DFT results

We ran RPBE on rescaled r²SCAN geometries on the Cu-F pair (Cu on Ru's site and F off-centre on a vacant Ru site) in Ru (P63/mmc) (96-site supercell, 3.44 Å apart, on lattice sites 3.79 Å apart, sharing 2 host neighbours, F beside 3 Ru) (remark: the same calculation in r2SCAN missed its lab check on indium's pairs in Cu and Ag; may include binding to the vacancy beside F) and found that its E_b (positive if bound) is -0.002 eV.
When a surface O atom (bonded to Ga, and to Si of the adsorbate; 0.9 Å below the adsorbate-free surface's top heavy atom) beside the adsorbed product of the step O-Si(OEt)3* + H2O → O-Si(OH)(OEt)2* + EtOH (earlier: Si(OEt)4 binds at O-H and loses OEt as EtOH) on amorphous InGaZnO4 with 6.9 OH per nm² (coverage 0.86 per nm²) is calculated with r²SCAN ΔSCF on r²SCAN+rVV10 geometries (remark: its lab check passed, but had no case like this; one small patch, and a learned potential made the glass; the surface is metastable, as it has a lower form; the product may have lower forms), the BE(O 1s) relative to E_vac of the surface prior to adsorption (single-line experimental calibration) is 535.37 eV, the binding energy offset of the oxygen 1s photoemission peak from the substrate's own peak is 0.83 eV, the initial-state part of BE(O 1s) − BE(substrate O 1s) is -0.35 eV and the final-state contribution to the O 1s core-level shift relative to the substrate peak is 1.18 eV.
We ran rev-vdW-DF2//r²SCAN+rVV10 on CF₂/a-Al₂O₃, clean amorphous surface (coverage 0.90 per nm², intact) (remark: not checked against measurements; one small patch, and a learned potential made the glass; at best metastable, as a reacted form is lower in r2SCAN+rVV10) and found that its adsorption energy (negative if bound) is -1.55 eV.
We ran ωB97M-V/SMD//B3LYP-D4 with no outer waters on the aqueous half-reaction [TiF(OH)4]⁻ + H2O + H⁺ + e⁻ ⇌ [TiF(OH)3(H2O)2]⁻ (remark: this method missed its lab check; the method's mean absolute error on like measurements is 0.49 V) and found that its standard half-cell reduction potential versus SHE is -0.55 V.